Formula; Case; Functional; Remark; Result
surface reaction CH3OH(ads) → CH3O(ads) + H(ads) on Ir(211) precovered with 1.6 ethylcyclopentadienyl groups per nm²; A = 1.82 nm²; harmonic transition-state theory on r2SCAN+rVV10//rev-vdW-DF2; "the same calculation in rev-vdW-DF2 missed its lab check on clean surfaces' barriers; any barrier to entering the layer is left out"; log10 of the reactive sticking probability at 300 °C, assuming no blocking by the layer 0.0
splitting of an acac ligand from adsorbed Ru(acac)3, giving adsorbed Ru(acac)2 and co-adsorbed acac, on the ruthenium (0001) surface precovered with 5.7 CO per square nanometre; 1.59 nm² cell, acac: acetylacetonate; harmonic transition-state theory on optB88-vdW//rev-vdW-DF2; "the same calculation in rev-vdW-DF2 missed its lab check on clean surfaces' barriers; the path may rise further; any barrier to entering the layer is left out; only an estimate, as no saddle converged; may be too fast, as any rise to the separated fragments isn't counted"; log10 of the reactive sticking probability at 300 °C, assuming no blocking by the layer 0.0
elementary step N2H4* → NH2NH* + H* on Rh(111) precovered with 1.3 cyclopentadienyl groups per nm²; A = 1.57 nm²; harmonic transition-state theory on rev-vdW-DF2; "this method missed its lab check on clean surfaces' barriers; any barrier to entering the layer is left out"; log10 of the reactive sticking probability at 300 °C, assuming no blocking by the layer 0.0
N2H4* dissociation to 2 NH2* on the Mo(110) surface covered with 3.6 PF3 per nm²; A = 1.12 nm²; harmonic transition-state theory on r2SCAN+rVV10//rev-vdW-DF2; "the same calculation in rev-vdW-DF2 missed its lab check on clean surfaces' barriers; any barrier to entering the layer is left out"; log10 of the reactive sticking probability at 300 °C, assuming no blocking by the layer 0.0
reaction Al(iPr-amd)(CH3)2* → Al(CH3)2* + iPr-amd* on Al-terminated θ-CuAl2(001); iPr-amd: N,N'-diisopropylacetamidinate; harmonic transition-state theory on r2SCAN+rVV10//rev-vdW-DF2; the same calculation in rev-vdW-DF2 missed its lab check on barriers; log10 of the reactive sticking coefficient at 300 °C -2.8
reaction Ni(tmeda)Cl2* → Ni(tmeda)Cl* + Cl* on Ni/Si-terminated NiSi(111) precovered with 2.6 H per nm²; 1.54 nm² cell, tmeda: tetramethylethylenediamine; harmonic transition-state theory on optB88-vdW//rev-vdW-DF2; "the same calculation in rev-vdW-DF2 missed its lab check on clean surfaces' barriers; any barrier to entering the layer is left out; may be too fast, as any rise to the separated fragments isn't counted"; log10 of the reactive sticking probability at 300 °C, assuming no blocking by the layer 0.0
SiH3N(CH3)2(a) → N(CH3)2(a) + SiH3(a) on Si-terminated CoSi2(111) with 3.6 adsorbed CO per nm²; A = 1.12 nm²; harmonic transition-state theory on r2SCAN+rVV10//rev-vdW-DF2; "the same calculation in rev-vdW-DF2 missed its lab check on clean surfaces' barriers; a lower path may have been missed; any barrier to entering the layer is left out; may be too fast, as any rise to the separated fragments isn't counted"; log10 of the reactive sticking probability at 300 °C, assuming no blocking by the layer -3.1
reaction Al(C2H5)3* → Al(C2H5)2* + C2H5* on Al-terminated γ-TiAl(110) precovered with 7.3 Br per nm²; A = 1.37 nm²; harmonic transition-state theory on RPBE//rev-vdW-DF2; "the layer has a lower arrangement that the search missed; the saddle has no imaginary mode on a rigid slab; the surface itself rearranges; may include a further rebuilding of the surface; any barrier to entering the layer is left out; the saddle is mainly another motion than the bond's breaking; may be too fast, as any rise to the separated fragments isn't counted"; log10 of the reactive sticking probability at 300 °C, assuming no blocking by the layer -10.8
the reaction Si3H8* → SiH3SiHSiH3* + H* on Ru/Si-terminated CsCl-type RuSi(110) precovered with 12.3 O per nm²; 0.97 nm² cell; harmonic transition-state theory on optB88-vdW//rev-vdW-DF2; "the same calculation in rev-vdW-DF2 missed its lab check on clean surfaces' barriers; the layer has a lower arrangement that the search missed; the barrier may be too high, as the path starts above the reactants' lowest state; the surface itself rearranges; counts from the reactant's rearranged layer; the top may be too high, as its layer is in a higher form than the reactant's; the search may have missed a lower arrangement of the layer; may include a further rebuilding of the surface; a lower path, on which other bonds change too, may exist; any barrier to entering the layer is left out"; log10 of the reactive sticking probability at 300 °C, assuming no blocking by the layer -5.4
elementary step SiCl4* → SiCl3* + Cl* on CoSi(100) (Co/Si termination, CO precoverage 3.4 nm⁻²); A = 1.17 nm²; harmonic transition-state theory on rev-vdW-DF2; "this method missed its lab check on clean surfaces' barriers; any barrier to entering the layer is left out; DFT didn't follow the whole path; may be too fast, as any rise to the separated fragments isn't counted"; log10 of the reactive sticking probability at 300 °C, assuming no blocking by the layer -0.9
the reaction NiCl2* → NiCl* + Cl* on Ni-terminated δ-Ni2Si(100) (axes b < a < c) precovered with 13.4 Si per nm²; 1.05 nm² cell; harmonic transition-state theory on r2SCAN+rVV10//rev-vdW-DF2; "the same calculation in rev-vdW-DF2 missed its lab check on clean surfaces' barriers; the saddle is mainly another motion than the bond's breaking"; log10 of the reactive sticking coefficient at 300 °C 0.0
elementary step AlI3(ads) → AlI2(ads) + I(ads) on NiAl(110) terminated by both Al and Ni, at a 1-dimethylamino-2-propoxide precoverage of 2.4 nm⁻²; 1.64 nm² cell, dmap: 1-dimethylamino-2-propoxide; harmonic transition-state theory on RPBE//rev-vdW-DF2; "the layer has a lower arrangement that the search missed; the saddle has no imaginary mode on a rigid slab; any barrier to entering the layer is left out; may be too fast, as any rise to the separated fragments isn't counted"; log10 of the reactive sticking probability at 300 °C, assuming no blocking by the layer -9.7
reaction Co(CO)4* → Co(CO)3* + CO* on the Al/Co termination of CoAl(110) precovered by CO at 4.4 per nm²; A = 0.91 nm²; harmonic transition-state theory on optB88-vdW//rev-vdW-DF2; "the same calculation in rev-vdW-DF2 missed its lab check on clean surfaces' barriers; no saddle, as the path falls straight to the products; may be too fast, as any rise to the separated fragments isn't counted"; log10 of the reactive sticking probability at 300 °C, assuming no blocking by the layer 0.0
reaction IrCl(CO)3* → Ir(CO)3* + Cl* on Si-terminated IrSi(011) (axes b < a < c) precovered with 7.6 Cl per nm²; A = 1.57 nm²; harmonic transition-state theory on rev-vdW-DF2; "this method missed its lab check on clean surfaces' barriers; the barrier may be far too high, as the path may not begin at the reactant's lowest pose; the layer rearranges into a higher form than its reference, and a lower one may exist; may be too fast, as any rise to the separated fragments isn't counted"; log10 of the reactive sticking probability at 300 °C, assuming no blocking by the layer -7.7
Si2H6(a) → SiH3SiH2(a) + H(a) on Si-terminated NbSi2(10-12) predosed to a coverage of 16.3 F atoms/nm²; A = 1.53 nm²; harmonic transition-state theory on optB88-vdW//rev-vdW-DF2; "the same calculation in rev-vdW-DF2 missed its lab check on clean surfaces' barriers; the layer has a lower arrangement that the search missed; the surface itself rearranges; the layer rearranges into a higher form than its reference, and a lower one may exist; may include a further rebuilding of the surface"; log10 of the reactive sticking probability at 300 °C, assuming no blocking by the layer -14.7
the reaction RuCl4* → RuCl3* + Cl* on Al-terminated RuAl(100) precovered with 2.8 CH3CH(CH2)CH3 per nm²; 1.07 nm² cell; harmonic transition-state theory on optB88-vdW//rev-vdW-DF2; "the same calculation in rev-vdW-DF2 missed its lab check on clean surfaces' barriers; may be too fast, as any rise to the separated fragments isn't counted"; log10 of the reactive sticking probability at 300 °C, assuming no blocking by the layer 0.0
the reaction SiH2Cl2* → SiHCl2* + H* on Si-terminated Mo3Si(110) precovered with 17.0 O per nm²; 1.35 nm² cell; harmonic transition-state theory on RPBE//rev-vdW-DF2; "the layer has a lower arrangement that the search missed; the barrier may be too high, as the path starts above the reactants' lowest state; the surface itself rearranges; counts from the reactant's rearranged layer; the top may be too high, as its layer is in a higher form than the reactant's; the search may have missed a lower arrangement of the layer; may include a further rebuilding of the surface"; log10 of the reactive sticking probability at 300 °C, assuming no blocking by the layer -70.0